MnP-type NiSi (111) twin boundary with S in place of Ni, 0.88 solutes per nm² of boundary by DFT (r2SCAN) (remark: not checked against measurements) -> segregation energy from the same sort of site in bulk NiSi (negative if bound) (most stable site) -1.69 eV